DFT results

Within r2SCAN, B diffusion along the coherent interface of Rh(111) with Ru(0001) (domain matching at 1:1 surface unit cells, 0° twist, Ru carrying strains of -0.6% and -0.6%) (remark: this method missed its lab check; an idealized interface) is found to have a diffusion barrier of interstitial B along [$\bar{1}$01] of 2.08 eV and a diffusion barrier of interstitial B along [1$\bar{2}$1] of 2.08 eV. An O atom (bonded to 1 In and 2 Ga; 2.43 Å from the defect) at interstitial H (charge -1; as a hydroxyl; nearest metals Ga at 2.4 Å, In at 2.7 Å, In at 2.8 Å, Ga at 3.0 Å and Ga at 3.1 Å) in amorphous In-Ga oxide (In:Ga = 1:1) was studied in LAK on r2SCAN geometries (remark: such values missed their lab check; a learned potential made the glass; it may ionize in a larger cell; metals trap two of the electrons, and in HSE06 such forms are almost never as stable as charge +1), where its C_Q(¹⁷O) equals 3.78 MHz. a RuAl(110)/FE-Hf$_{0.5}$Zr$_{0.5}$O$_{2}$(001) (Pca2_1)/RuAl(110) junction at zero bias (short circuit) (8 cation planes thick, ordered alloy, CsCl-type RuAl strained to fit the film, abrupt single-domain model, polarization counted from cubic fluorite, with 1 O removed for each outermost cation at its top interface, polarized away from the top interface, at the interface that the polarization points toward) was studied in r2SCAN+rVV10 (remark: not checked against measurements; the film reconstructed here), where its number of contacts per unit area between film Zr and electrode Ru atoms equals 7.6 per nm², its length of the shortest contact between zirconium in the film and ruthenium in the electrode equals 2.48 angstrom, its avg. contact length, film Zr to electrode Ru equals 3.05 angstrom, its number of contacts per unit area between film Hf and electrode Ru atoms equals 6.3 per nm², its length of the shortest contact between hafnium in the film and ruthenium in the electrode equals 2.60 angstrom and its avg. contact length, film Hf to electrode Ru equals 2.98 angstrom. dissociation of adsorbed O$_{2}$ into 2 adsorbed O on Rh(111) precovered with 1.3 hexafluoroacetylacetonate per nm² (1.57 nm² cell, hfac: hexafluoroacetylacetonate) was studied in harmonic transition-state theory on rev-vdW-DF2 (remark: this method missed its lab check on clean surfaces' barriers), where its log10 of the rate constant of the forward reaction in s⁻¹ at 200 °C equals 11.7, its log10 of the rate constant of the forward reaction in s⁻¹ at 300 °C equals 11.9, its log10 of the rate constant of the forward reaction in s⁻¹ at 400 °C equals 12.1 and its log10(k$_{rev}$/s⁻¹) at 300 °C, per site at unit coverages equals -10.6. Within r2SCAN, interstitial N in wurtzite ZnO [P63mc] (charge +1, 2 unpaired electrons) (remark: rough, as an atom is too loosely held to be harmonic) is found to have an on-site IFC of N (softest axis) of 1.9 eV/Å², an intermediate principal value of the onsite force-constant tensor Φ$_{ii}$ of the nitrogen atom of 9.8 eV/Å² and a N self-force constant along the stiffest principal axis of 57.4 eV/Å². A ruthenium-on-titanium substitution (Ru$_{\mathrm{Ti}}$) in tetragonal TiSrO$_{3}$ (charge -1, spin 1/2, about C4h symmetry, nucleus: Ti with 6 O at 1.90 to 1.99 Å, 3.88 Å from the atom with the most spin, mean of 4 alike) was studied in r2SCAN on HSE06 geometries (remark: hardly checked against measurements for such a metal; some of the distortion may be the host's own; in a test radical the isotropic part was over 25% off the all-electron value), where its A$_{iso}$(⁴⁷Ti) equals 0.83 MHz and its axial component of the ⁴⁷Ti hyperfine tensor, (A∥ − a$_{iso}$)/2 equals 0.28 MHz. Cl diffusion along the Σ9 (114)[1$\bar{1}$0] STGB in fcc Cu was studied in r2SCAN (remark: this method missed its lab check; may depend on the cell's width), where its activation energy in the easiest direction minus the bulk value equals -0.40 eV and its difference between grain-boundary and bulk activation energies plus segregation energy (lowest-barrier direction) equals -0.96 eV. Within PW6B95-D3(BJ)//ωB97X-D3(BJ), the bimolecular gas-phase exchange ScH$_{2}$Br + AlH$_{3}$ → ScH$_{3}$ + AlH$_{2}$Br (remark: not checked against measurements) is found to have an enthalpy of reaction at 298 K of 71.9 kJ mol⁻¹. An O atom (neighbours Ga at 1.83 Å (which has 4 O), Zn at 1.94 Å (4 O), Zn at 2.01 Å (5 O); 1.5 Å from the defect) at an O vacancy (charge +2; the missing O was bonded to 4 Zn; nearest metals Zn at 1.8 Å, Zn at 2.1 Å, Zn at 2.4 Å, Zn at 2.5 Å and Ga at 3.0 Å) in amorphous gallium-zinc oxide (1:1 Ga:Zn) (broadened by 1 eV, energy scale aligned to the experimental peak of ZnO) was studied in r2SCAN with half a core hole (remark: not checked against measurements; a learned potential made the glass), where its absolute height of the 1st of 4 peaks in the oxygen K-edge absorption spectrum equals 1.00 Mb, its O K-edge XANES peak height (absolute cross section, 2nd of 4 peaks) equals 1.18 Mb, its O K-edge absorption cross section at the 3rd of 4 peaks equals 0.58 Mb and its O K-edge XAS peak cross-section (peak 4 of 4) equals 0.56 Mb. Within PBE0-D3(BJ)/SMD//B3LYP-D4, the aqueous cleavage of the Si-O bond of Si(OH)2-O in the ring Si(OH)2O(SiH2O)4 (a cluster model of SiO2) by OH⁻ with N(CH3)4⁺ (reactants plus 3 explicit H2O, preformed etchant complex conc. 1 M, associative mechanism) (remark: this method missed its lab check) is found to have a ΔG(separated reactants → reactant complex) at 25 °C of -36.3 kJ mol⁻¹, a G(TS1) − G(separated reactants) for Si–O bond formation with H transfer at 25 °C of 34.5 kJ mol⁻¹, a ΔG(separated reactants → intermediate adduct) at 25 °C of -5.7 kJ mol⁻¹, a Gibbs free energy of TS2 (Si–O bond cleavage) relative to the separated reactants at 25 °C of 18.6 kJ mol⁻¹ and a product-complex free energy at 25 °C, referenced to the free reactants of -36.0 kJ mol⁻¹. the gas-phase oxidative addition RhCp + Cl2 → RhCpCl2 was studied in PBE0-D3(BJ)//ωB97X-D3(BJ) (remark: the same calculation in ωB97M-V missed its lab check on transition metals' reaction enthalpies), where its enthalpy of reaction at 298 K equals -432.0 kJ mol⁻¹. the formation of [Co(C$_{2}$H$_{8}$N$_{2}$)$_{3}$]²⁺ from [Co(C$_{2}$H$_{8}$N$_{2}$)$_{2}$(H$_{2}$O)$_{2}$]²⁺ and C$_{2}$H$_{8}$N$_{2}$ with release of 2 H$_{2}$O in aqueous solution (ligand, in any protonation state: ethylenediamine) was studied in r2SCAN-D4/SMD//B3LYP-D4 with 12 explicit outer waters (remark: the same calculation in ωB97M-V/SMD missed its lab check; the method's mean absolute error on like measurements is 2.9 log units; a structure keeps a stray imaginary mode), where its log10 of the stability constant at 25 °C equals 2.9. The band of the Ga-O stretch of O bonded to Ga and Si (mixed with the Si-O stretch of O bonded to Ga and Si; 2 modes per cell) at the reacting site after the step O-H* + O-SiH2(NHtBu)* → (O)2SiH2* + tBuNH2 (earlier: SiH2(NHtBu)2 binds at O-H and loses NHtBu as tBuNH2) on amorphous InGaZnO$_{4}$ with a surface OH density of 6.9 nm⁻² (A$_{cell}$ = 1.2 nm²) was studied in r2SCAN+rVV10 (remark: such values missed their lab check in r2SCAN+rVV10; one small patch, and a learned potential made the glass; the product may have lower forms), where its harmonic wave number of the lowest-energy mode in the band equals 535 cm-1, its position of the band's highest-lying mode in the harmonic approximation equals 562 cm-1, its harmonic wavenumber for polarization perpendicular to the surface equals 561 cm-1 and its infrared absorption wavenumber (harmonic approx., in-plane field) equals 542 cm-1. Within rev-vdW-DF2//r2SCAN+rVV10, the reaction N-H* + SiHCl3 → N-SiHCl2* + HCl (first ligand exchange) on β-Si$_{3}$N$_{4}$(0001) surface with 6.0 NH$_{2}$/nm² and 6.0 NH/nm² (lateral cell area of 1.50 nm²) (remark: r2SCAN+rVV10 missed its lab check on barriers; a lower path may exist) is found to have an activation barrier relative to the adsorbed state of 0.31 eV and a maximum uphill energy along the full pathway through desorption, from any state to any later one of 0.51 eV. Within r2SCAN+rVV10, the band of the Se-H stretch of weakly hydrogen-bonded SeH bonded to Si (one mode per cell) at the reacting site after the step H2Se(g) → SeH* + H* (at the two atoms of one dimer (bare Si and bare Si)) on (001) face of silicon (2×1 structure, rest of the surface covered with Cl) (A$_{cell}$ = 2.4 nm²) (remark: not checked against measurements; the product may have lower forms) is found to have an integrated IR absorption intensity per cell, polarised along the surface normal of 0.1 km/mol. Within r2SCAN, a Ga atom (bonded to 4 O; 2.97 Å from the defect) at an O vacancy holding one H (charge -1; as H on metal; the missing O was bonded to 2 In and 1 Ga; nearest metals Ga at 1.6 Å, In at 1.9 Å, In at 2.4 Å, In at 3.1 Å and Ga at 3.1 Å) in amorphous indium-gallium oxide (2:1 In:Ga) (remark: such values missed their lab check; a learned potential made the glass; metals trap two of the electrons, and in HSE06 such forms are almost never as stable as charge +1; the sign means little, as η is near 1) is found to have a nuclear quadrupole coupling constant C_Q of ⁷¹Ga of 17.6 MHz and an EFG tensor asymmetry of 0.99. Within r2SCAN, Zn/Ge co-doped zinc-blende GaN (16.7% Zn and 16.7% Ge, as fractions of cation sites) (σ = 0, single SQS configuration, Ga$_{32}$Zn$_{8}$Ge$_{8}$N$_{48}$) (remark: not checked against measurements) is found to have an E − E$_{wz}$ of -11.2 meV per formula unit. gaseous LaCl3(PMe3)⁺ (doublet, cation of: trichloro(trimethylphosphine)lanthanum) was studied in ωB97X-D3(BJ), where its lanthanum–chlorine distance (centre to ligand) equals 2.579 angstrom, its La-P internuclear distance equals 3.433 angstrom, its min ∠Cl-La-Cl equals 102 °, its maximum Cl-La-Cl angle equals 103 °, its smallest Cl–La–P bond angle equals 64 ° and its maximum Cl-La-P angle equals 65 °. Dissolved Os in PtAl2 [Fm-3m] (rich limits set by the pure elements or spontaneous vacancies, ignoring other compounds) was studied in r2SCAN (remark: this method missed its lab check), where its activation energy for Al-vacancy-mediated diffusion at equilibrium under Pt-rich conditions, referenced to the most stable site equals 2.75 eV and its equilibrium E$_{a}$ for Al-vacancy-assisted diffusion from the ground-state site, Al-rich equals 7.54 eV. An ordered monolayer of the carboxylic acid C12H24O2 (R-COOH → RCOO* + H*, R = undecyl, H* on a surface anion) on clean AlN(10$\bar{1}$0) (grafting density 2.59 molecules/nm², 2 per simulation cell) was studied in optB88-vdW on rev-vdW-DF2 geometries (remark: not checked against measurements), where its reaction energy per molecule relative to the uncoated surface and gas-phase molecules (negative = favorable) equals -5.75 eV. the aqueous oxidation of the Si-H bond of Si(GeH3)3-H (a cluster model of SiGe) by H2O2 with HCl (3 further explicit waters, etchant at 1 mol/L, its parts already together, one-step oxidation) was studied in ωB97M-V/SMD//B3LYP-D4 (remark: this method missed its lab check), where its ΔG(separated reactants → reactant complex) at 25 °C equals 25.5 kJ mol⁻¹ and its product-complex free energy at 25 °C, referenced to the free reactants equals -394.2 kJ mol⁻¹. Within PW6B95-D3(BJ)//ωB97X-D3(BJ), an intermediate in the gas-phase formation of BBr$_{2}$Cl and Al(CH$_{3}$)$_{2}$Br from BBr$_{3}$ and Al(CH$_{3}$)$_{2}$Cl via ligand exchange (singlet spin state, old bonds retained alongside the new) (remark: not checked against measurements) is found to have an enthalpy minus the summed enthalpies of the isolated reactants, all at 298 K of -39.2 kJ mol⁻¹. the reaction in water in which H$_{2}$O$_{2}$, acting with HCl, oxidizes the Ge–Si bond of Ge(OH)$_{3}$-SiH$_{3}$ (a molecular model of SiGe) (multi-step oxidation pathway, 3 extra explicit waters, 1 mol L⁻¹ pre-associated etchant) was studied in PBE0-D3(BJ)/SMD//B3LYP-D4 (remark: this method missed its lab check), where its ΔG(separated reactants → reactant complex) at 25 °C equals 5.2 kJ mol⁻¹, its Gibbs energy of the first intermediate relative to the separated reactants (with the bond broken and nothing in its place, 25 °C) equals -15.7 kJ/mol, its ΔG(TS2) vs. separated reactants (Si–O formation, 2 H transfers, 25 °C) equals 24.8 kJ mol⁻¹, its free-energy change at 25 °C from the separated reactants to the second intermediate (in which the bond is broken and the site left vacant) equals 8.3 kJ mol⁻¹, its G(Int3) − G(separated reactants), bond broken, nothing in its place, 25 °C equals -18.0 kJ mol⁻¹ and its Gibbs energy of the fourth transition state relative to the separated reactants (Ge-O forms, O-O breaks and 2 H transfers, 25 °C) equals 36.4 kJ/mol. Aluminum at an interstitial site (Al$_{\mathrm{i}}$) in NiSi$_{2}$ [No. 225] was studied in r2SCAN (remark: not checked against measurements; it pushes an atom of Si off its site), where its heat of solution of Al from bulk aluminum equals 3.67 eV.